First-principles data

| Compound | Symmetry | Case | expt. | Functional | Result |
|---|---|---|---|---|---|
| Pd₃Se₂ | R32 | - | - | r²SCAN | crystallographic density D_x 8.33 g/cm^3; energy relative to the most stable decomposition products 18 meV atom⁻¹; density of states at the Fermi level 0.38 per eV per atom |
| LaNb3O6 | P-62m | - | - | HSE06 | computed E_gap 2.04 eV |
| Cd₃PbSi₂O₉ | P2₁/c | - | - | r²SCAN | heat of formation -1.95 eV per atom |
| B20 CoSi | - | compare: mixture | formation enthalpy = -100 kJ/mol (298 K) | RPBE | GGA-RPBE atomic volume 11.08 Å³/atom; E_form (GGA-RPBE) -0.549 eV per atom |